Calculated properties

formula & space group & case & functional & work function [eV] \\
\hline
As2Se6S & C2/m, monoclinic & (101) facet & r2SCAN+D4 & 5.16 \\